Compound & Symmetry & Case & Method & Remark & Result \\
\hline
2H-aluminum nitride & - & B$_{Al}$-Hf$_{Al}$, in its lowest form at each charge & DD-r²SCAN & the spin is unsure; not checked against measurements & V$_{rel}$ (q = -1, E$_F$ = VBM) 5.7 Å³; relaxation volume at charge -1, Fermi level at the bottom of the conduction band -1.4 Å³; gradient of formation energy against tensile biaxial strain, (001) plane, charge -1, p-type limit (E$_F$ at VBM) -286 meV/%; minimum ∂E$_{form}$/∂ε over orientations, uniaxial tension along [100] with lateral relaxation, charge state -1, Fermi level at E$_v$ -150 meV/%; upper limit over orientations of the formation energy vs. tensile strain slope, uniaxial stress along [100], charge -1, Fermi energy at the valence band edge -40 meV/% \\
Ni_Si substitution at the CSL Σ5 (310)[001] symmetric tilt boundary in CaF2-structured CoSi$_2$ & - & one solute atom per 0.89 nm² & r²SCAN & not checked against measurements & lowest segregation energy, referenced to a substitutional site in bulk CoSi$_2$ (negative values favour segregation) -1.57 eV \\
anion-doped polar o-Hf$_{0.5}$Zr$_{0.5}$O$_2$ with 3.12% of the anion sites occupied by C and 3.12% of the O sites vacant as charge compensation & - & stress-free, one quasi-random Hf16Zr16C2O60 cell & r²SCAN+rVV10 & - & average effective coordination number of Hf 6.6; average bond length of Hf 2.131 angstrom; average effective coordination number of Zr 6.6; average bond length of Zr 2.150 angstrom; average effective coordination number of C 3.9; average bond length of C 2.168 angstrom \\
low-cristobalite SiO$_2$(101) (single-silanol coverage: 4.9 nm⁻²) & - & band of the antisymmetric C-H stretch of CH3 bonded to N (the lower in wavenumber of 2 such; 7 modes per cell) at the reacting site after the step Mg-O-H* + Hf(NMe2)4 → Mg-O-Hf(NMe2)3* + HNMe2 (earlier: MgCp2 binds at O-H and loses Cp as CpH, then H2O replaces the grafted group's Cp with OH, releasing CpH), 1.6 nm² cell & GGA-PBEsol & the product may have lower forms & average length of the bonds undergoing the stretching vibration 1.111 angstrom \\
4H-silicon carbide & P6$_3$mc & Tc$_{Si}$, 4H polytype, charge 0, spin 1/2, on the quasi-cubic site of Si, about C1 symmetry, nucleus: Si with 4 C at 1.87 to 1.89 Å, 3.12 Å from the atom with the most spin & PBEsol on HSE06 geometries & the isotropic part lacks core polarization & ²⁹Si isotropic hf coupling (A$_{xx}$ + A$_{yy}$ + A$_{zz}$)/3 -37.8 MHz; ²⁹Si anisotropic HFCC A$_{aniso}$ (A∥ = A$_{iso}$ + 2A_aniso) -3.22 MHz \\
loss of one CH$_3$CH(CH$_2$)CH$_3$ ligand from Al(CH$_3$CH(CH$_2$)CH$_3$)3Cl* to form Al(CH$_3$CH(CH$_2$)CH$_3$)2Cl* + CH$_3$CH(CH$_2$)CH$_3$* on the Al-terminated NiAl(100) facet & - & - & harmonic transition-state theory on optB88-vdW//rev-vdW-DF2 & the same calculation in rev-vdW-DF2 missed its lab check on barriers & log10 k$_f$(200 °C) in s⁻¹ 9.6; log10 k$_f$(300 °C) in s⁻¹ 10.2; log10 k$_f$(400 °C) in s⁻¹ 10.7; base-10 logarithm of the per-site reverse rate constant in s⁻¹ at 300 °C and unit coverages 0.0 \\
the gas-phase dissociation WCl5(OSiMe3)⁻ → WCl5⁻ + OSiMe3 & - & - & ωB97M-V//ωB97X-D3(BJ) & not checked against measurements; far from the other functionals & energy of dissociation at 0 K 3.82 eV \\
P42/nmc tetragonal HfO$_2$, Gd on 6.25% of cation sites, compensating O vacancies on 1.56% of O sites & - & clamped to the polar phase's (111) plane at +1% biaxial strain, in its own lowest orientation, one quasi-random Hf30Gd2O63 cell & HSE06 on r²SCAN+rVV10 geometries & the same calculation in r2SCAN+rVV10 missed its lab check; the tetragonal cell is distorted, and is tetragonal only on average & energy referenced to the polar Pca21 film 28.3 meV per formula unit \\
bare β-Ga2O3(010) & - & surface Ga atom (bonded to 4 O; 0.7 Å below the adsorbate-free surface's top heavy atom) beside reacted AsH3 (split into AsH2 (on Ga) and H (on O)), coverage 0.73 per nm² & r²SCAN ΔSCF on r²SCAN+rVV10 geometries & its lab check passed, but had no case like this; the surface is metastable, as it has a lower form; other products may be lower & Ga 2p3/2 CLS relative to the substrate component 0.95 eV; initial-state part of BE(Ga 2p3/2) − BE(substrate Ga 2p3/2) 0.95 eV; Ga 2p3/2 XPS shift due to final-state effects, measured from the substrate's own peak 0.00 eV \\
YAl3N4 & Cm & Rh on Al's site, an ordered alloy, on the 2a site with 4 N neighbours at a mean 1.95 Å & r²SCAN with HSE06 band edges & such peaks were too low in GaN & PL peak position for radiative electron capture by the +1 charge state 1.61 eV \\
ZrSi$_2$ (zirconium disilicide) & Cmcm & bound B–vacancy pair, with the vacancy on the Zr site,, B next to 3 Si and 1 Zr, host Si displaced off the lattice sites & PBEsol on rescaled r²SCAN geometries & not checked against measurements & ZPE-uncorrected E$_{bind}$(B_i–vacancy) with attraction taken as positive 1.55 eV; trapping energy of interstitial boron at the vacancy (positive if trapping is favourable, including r2SCAN zero-point energy) 1.55 eV \\
elementary reaction AlH2(Cp)* → AlH$_2$* + (Cp)* at the Al/Ir-terminated (110) face of IrAl & - & - & harmonic transition-state theory on r²SCAN+rVV10//rev-vdW-DF2 & the same calculation in rev-vdW-DF2 missed its lab check on barriers; a bond is so stretched that an adsorbate may be little more than its pieces; an adsorbate's ring lies on the surface, and has nearly left its metal; the barrier may be far too high, as the path may not begin at the reactant's lowest pose & log10 k$_f$(200 °C) in s⁻¹ -7.4; log10 k$_f$(300 °C) in s⁻¹ -3.9; log10 k$_f$(400 °C) in s⁻¹ -1.4 \\
periclase (magnesium oxide) & - & Al$_{Mg}$-Sc$_{Mg}$, charge +1, spin 1/2, about C2v symmetry, nucleus: O with 5 Mg at 2.03 to 2.12 Å and 1 Sc at 2.20 Å, 2.2 Å from the atom with the most spin, mean of 2 alike & DD-PBE0 on HSE06 geometries & - & ¹⁷O A$_{iso}$ -6.49 MHz; anisotropic ¹⁷O hyperfine coupling constant b (A∥ = a + 2b) -4.76 MHz; e²qQ/h for ¹⁷O -0.65 MHz; spin-up minus spin-down electron count in the atom's Voronoi cell 0.043 electrons \\
baddeleyite (zirconia) & - & C$_{O}$-Ga$_{Zr}$, charge +3, on the O site with 3 Zr at 2.05 to 2.16 Å, atom: C with 2 O at 1.28 Å and 1 Ga at 1.92 Å, part of the defect & r²SCAN ΔSCF & such values missed their lab check; less sure, as charge may have moved towards the hole & ΔE$_B$(C 1s) relative to C_i (q = +4) -3.13 eV; final-state contribution to the C 1s core-level shift relative to interstitial C in charge state +4 -0.34 eV \\
single Mn adatom at a triangular-microfacet step edge (B step) on the (0001) face of Ru & - & - & transition-state theory on r²SCAN+rVV10 with PBEsol's prefactor & this method missed its lab check on barriers; the program warned about an electronic state; the slab's magnetism may be an artefact; only a scale, as the barrier is under 3 kT & hop frequency per pathway on the terrace at 400 °C 1.8e+11 s⁻¹ \\
CH$_2$CHCH adsorbed on silicon-terminated IrSi(011) (lattice axes b < a < c) with a precoverage of 15.3 Si per nm² & - & 1.57 nm² cell & optB88-vdW//rev-vdW-DF2 & the same calculation in rev-vdW-DF2 missed its lab check on clean surfaces; the surface itself rearranges; an adsorbed state may be short-lived; the layer is metastable & formation energy (reference species: CH$_4$(g), H$_2$(g)) 2.20 eV; E$_{ads}$ − E$_{ads}$(clean surface), positive if weaker -0.21 eV \\
V_Ga near the Al$_2$SiO$_5$/GaN(0001) interface & - & 3.5 Å into the GaN from interface 1, the Ga face, (0001), of GaN against Al2SiO5, at a site bonded to 4 N & HSE & one site in one model; this method missed its lab check & (-2/-3) charge transition level above the VBM of GaN 2.41 eV; (-2/-3) charge transition level below the CBM of GaN 0.80 eV; Fermi level above the amorphous Al$_2$SiO$_5$ VBM at which charge states -2 and -3 have equal formation energy 3.19 eV; (-2/-3) charge transition level below the CBM of amorphous Al$_2$SiO$_5$ 2.52 eV \\
amorphous In-Zn oxide (In:Zn = 1:3) & - & Zn atom (bonded to 5 O; to 4 O without the defect; 2.73 Å from the defect) at an O vacancy (charge +2; the missing O was bonded to 1 In and 3 Zn; nearest metals Zn at 2.3 Å, In at 2.3 Å, Zn at 2.6 Å, Zn at 2.7 Å and Zn at 2.7 Å) & r²SCAN & such values missed their lab check; a learned potential made the glass & ⁶⁷Zn NQCC (C_Q) 25.4 MHz; electric field gradient asymmetry parameter 0.49 \\
amorphous In-Ga-Zn oxide (In:Ga:Zn = 5:1:3) & - & O atom (bonded to 3 In and 1 Ga at 2.13 to 2.29 Å), defect-free, quenched sample 6 & HSE06 on r²SCAN geometries & such values missed their lab check; a learned potential made the glass & NQCC C_Q for ¹⁷O 3.28 MHz \\
non-crystalline Ga-Zn oxide of metal composition Ga:Zn = 1:2 & - & O atom (bonded to 1 Ga and 3 Zn; 2.91 Å from the defect) at an O vacancy with one H 2.1 Å away (charge +1; as H on metal; the missing O was bonded to 3 Ga; the metals nearest to the vacant site are Ga at 1.9 Å, Ga at 2.2 Å, Ga at 2.4 Å, Zn at 2.6 Å and Zn at 2.7 Å) & LAK on r²SCAN geometries & such values missed their lab check; a learned potential made the glass & NQCC C_Q for ¹⁷O -2.92 MHz \\
Si$_3$N$_4$/GaN (polar faces) & - & N atom (bonded to 2 Si at 1.71 to 1.72 Å and 1 Ga at 1.94 Å; 2.6 Å from the defect's centre; 1.1 Å into the amorphous Si3N4 from the interface at the Ga face (0001) of GaN) at an N dangling bond (backed by two Si and one Ga) (charge +1; 1.2 Å into the amorphous Si3N4 from the interface at the Ga face (0001) of GaN) in a stack & HSE & one small model of the interface; its carriers may lie in a trap of the stack's own & nitrogen partial atomic charge (IAO scheme, ground state) -0.99 e \\
the reaction 1/2 [RhCl(PF3)2]2(g) + 1/4 N2H4(g) → Rh(s) + 2 PF3(g) + 1/4 N2(g) + HCl(g) & - & - & ωB97M(2) with measured sublimation enthalpies & the same calculation in ωB97M-V missed its lab check & enthalpy of reaction at 298 K 0.94 eV \\
amorphous In-Ga oxide (In:Ga = 2:1) & - & O atom (bonded to 3 In; 3.89 Å from the defect) at interstitial H (charge -1; as H on metal; nearest metals In at 1.8 Å, In at 2.0 Å, In at 2.1 Å, Ga at 3.2 Å and In at 3.5 Å) & LAK on r²SCAN geometries & such values missed their lab check; a learned potential made the glass; usually not the lowest form at this charge & NQCC C_Q for ¹⁷O 4.72 MHz \\
amorphous hydrogenated carbon (a-C:H) containing 36 at.% hydrogen (C$_{96}$H$_{54}$ model) & - & reaction C=C + NH3 → C(NH2)-CH of one molecule with one C=C bond, at one 1.36 Å bond picked for a low transition state, with the attacked C bonded to 3 C, and the double bond's other C to 3 C at angles of 117° and 124° to the bond & transition-state theory on r²SCAN+rVV10 & not checked against measurements; the glass is a bond-switching model; may be several orders of magnitude too high; no tunnelling or back reaction & log10(k/s⁻¹) at 25 °C, with the molecule already next to the bond -5.0; log10 of the reaction rate per bond in s⁻¹ at 25 °C, in equilibrium with the gas at 1 bar -23.9 \\